Calculated properties

SrBeSbH (space group P3m1) by DFT (PBEsol) (remark: without LO-TO splitting) → highest zone-center phonon frequency 1464 cm⁻¹
Al3PAs2 (space group No. 119), (110)-plane biaxial strain: -0.8% by DFT (LDA) → computed band gap 1.2 eV
Ba3P2Se8 (space group No. 166) by SevenNet-0 (machine-learned potential) → lowest optical phonon at the zone centre (negative if imaginary) -42.50 cm⁻¹
ScInN2 (space group No. 12) by DFT (PBEsol) → bulk modulus 195 GPa
Ba2Au2CoO2Se2 (space group No. 139) by PET-OMat-S (machine-learned potential) → bulk modulus 66 GPa
AlIn3P3Sb (space group Pm), -1.2% uniaxial strain along [100] by DFT (PBEsol) → lowest optical phonon at the zone centre (negative if imaginary) 42.58 cm⁻¹
Sc2Ru3Ga (space group No. 65) by PET-MAD-S 1.6 (machine-learned potential) → shear modulus (Hill average) 64.62 GPa, Young's modulus (Hill average) 170.9 GPa, Poisson's ratio (Hill average) 0.323, longitudinal speed of sound in a polycrystal 5.432 km/s, transverse speed of sound in a polycrystal 2.779 km/s, elastic Debye temperature 373.3 K
HfPt2Au (space group No. 123) by hybrid DFT (HSE06) → formation energy -0.8 eV per atom
K3OCl (space group No. 127) by PET-OMAD-S+D3(BJ) (machine-learned potential) → volume 25 Å³ per atom
Y2CoGe (space group Amm2) by hybrid DFT (HSE06) (remark: without LO-TO splitting) → highest zone-center phonon frequency 229 cm⁻¹
RbKMg2P2 (space group No. 99) by DFT (PBEsol) → volume 25 Å³ per atom
NiAs-type SnCu (space group P63/mmc) by MS2 → formation energy -0.1 eV per atom
Mg2CoZn2Cu (space group No. 12) by hybrid DFT (HSE06) → density of states within about 0.2 eV of the Fermi level 0.333 states/eV per atom
B4As3P (space group No. 8) by RPA@r²SCAN → energy of mixing from BAs and BP in the P63mc structure 15.71 meV/atom
Pd3In (space group No. 221), uniaxially strained by -0.8% along [110] by hybrid DFT (HSE06) → lowest optical phonon at the zone centre (negative if imaginary) 116.1 cm⁻¹
MgSiS3 (space group R-3) by DSH → computed band gap 2.9 eV
Sc2Se2Te (space group No. 71), (100) biaxial strain, ε_∥ = +1.5%, ε_⊥ = 0 by PET-OMat-S (machine-learned potential) → energy relative to the unstrained cell 4.029 meV/atom, mean in-plane stress, positive in tension 1.488 GPa
KHBr2 (space group R-3m) by optPBE-vdW → lowest optical phonon at the zone centre (negative if imaginary) 55.03 cm⁻¹
Ba2CaNbO6 (space group C2/m), -1.5% uniaxial strain along [100] by PET-MAD-S 1.6 (machine-learned potential) (remark: without LO-TO splitting) → highest zone-center phonon frequency 758 cm⁻¹
NdCuP2 (space group No. 119) by PET-OMat-S (machine-learned potential) → formation energy -0.8 eV per atom
In4NP2As (space group R3m) by DFT (PBEsol) → lowest optical phonon at the zone centre (negative if imaginary) 35.13 cm⁻¹
Hg5ZnS5Te (space group No. 8) by DFT (PBEsol) → computed band gap 0.0 eV
GaAl2P3 (space group No. 119) by PBE0 → computed smallest direct gap 3.275 eV
Na2SnAs2 (space group No. 164) by TPSS → formation energy -0.2 eV per atom